{"formula": "FeAlB", "sg": "Cmcm", "xc": "DFT (r2SCAN)", "shear modulus [GPa]": 108, "E [GPa]": 269}
{"formula": "BaCa4O5", "sg": "I4/m", "xc": "DFT (r2SCAN)", "shear modulus [GPa]": 63, "E [GPa]": 157}
{"formula": "ReB3", "sg": "R-3m", "xc": "DFT (r2SCAN)", "shear modulus [GPa]": 148, "E [GPa]": 379}
{"formula": "Sr3AlN3", "sg": "P2_1/c", "xc": "r2SCAN+rVV10", "shear modulus [GPa]": 41, "E [GPa]": 104}
{"formula": "ZnSiO3 ilmenite", "xc": "DFT (r2SCAN)", "shear modulus [GPa]": 77, "E [GPa]": 206}
{"formula": "TmCu3I3Cl3", "sg": "P31m", "xc": "DFT (r2SCAN)", "shear modulus [GPa]": 8, "E [GPa]": 20}
{"formula": "SrV2F12", "sg": "P21", "xc": "r2SCAN+U+rVV10", "shear modulus [GPa]": 5, "E [GPa]": 13}
{"formula": "Al", "sg": "P4_132", "xc": "DFT-PBEsol", "shear modulus [GPa]": 16, "E [GPa]": 46, "observed": "Al (Fm-3m): shear modulus 25 GPa, Young's modulus 69 GPa (wire)"}